Simulation summary

We ran DFT (PBEsol) on Ga2AlAs3 in #8 (Cm order with 50% unlike pairs) and found that its average electron effective mass is 0.05 m_0.